{"formula": "Sn solute atom at the [1-10]-axis Σ3 symmetric tilt CSL boundary on the (112) plane of bcc Mo", "case": "on the most open Mo site of the GB, 1 solute/0.73 nm²", "xc": "r2SCAN", "remark": "this method missed its lab check", "segregation energy relative to a substitutional site in bulk Mo (negative = favorable segregation) [eV]": -0.26}
{"formula": "interfacial Sn in the Mo(110)/Al2O3(0001) coincidence interface (alpha polymorph of Al2O3, Al-terminated)", "case": "0.77 nm² of interface per solute atom, surface cell ratio 11:4, relative rotation 7.1°, residual Al2O3 strain 2.4% / -3.9%", "xc": "RPBE", "remark": "not checked against measurements; an idealized interface, with no sites tried inside the Al2O3; the cell's two interfaces act on each other across the thin layer", "solute binding energy at the most stable site relative to a substitutional site in bulk Mo, negative if bound [eV]": -1.13}